DFT results

With HISS, we obtain for the Ge_2O≡Ge• dangling bond with added SH, near the HfO₂/Ge(001) interface (0.3 Å deep in Ge, interface 2, bottom Ge(001)/HfO₂ interface) (remark: one site in one model; one charge is only metastable; a lower structure may be missing; a nearby site is lower; a lower state of another sort isn't counted; the same calculation in HSE06 missed its lab check) a defect level (+1/0) above EV of germanium of -0.44 eV.

With HSE, we obtain for O vacancy close to the Ge(001)/GeO₂ interface (0.9 Å deep in the a-GeO₂ layer measured from interface 2, bonded to 2 Ge) (remark: one site in one model; one charge is only metastable; this method missed its lab check) a defect level (0/-1) above EV of germanium of 1.96 eV, a (0/-1) charge transition level below the CBM of Ge of -1.30 eV, a 0/-1 trap level above the valence band edge of amorphous GeO₂ of 5.16 eV, a conduction band minimum of amorphous GeO₂ minus the (0/-1) charge transition level of 0.03 eV, a defect level (0/-2) above EV of germanium of 1.32 eV and a (0/-2) charge transition level below the CBM of Ge of -0.65 eV.

With r²SCAN, we obtain for a germanium vacancy close to the Ge(001)/SiO₂ interface (depth 4.9 Å in Ge (interface 1), site coordinated by 4 Ge) (remark: one site in one model; not converged with the cell's size; the same calculation in HSE06 missed its lab check) a defect level (-1/-2) above EV of germanium of 0.08 eV.

With TASK, we obtain for an O vacancy near the interface of Al2O3 on Ge(001) (0.4 Å into the amorphous Al2O3 from interface 1, the upper (001) face of Ge against Al2O3) (remark: one site in one model; a metastable level in HSE06; includes a wider rearrangement of the stack; the carrier is trapped on other atoms nearby; its rebonding leaves an atom further out short of a bond; the same calculation in HSE06 missed its lab check) a defect level (-1/-2) above EV of germanium of 0.48 eV.